tetragonal GaAlLi2Te4 (I-4); LDA (remark: doubtful: it includes the strain energy of another functional's geometry); ΔH_mix relative to LiGaTe2 (I-42d) and LiAlTe2 (I-42d): 0.626 meV/atom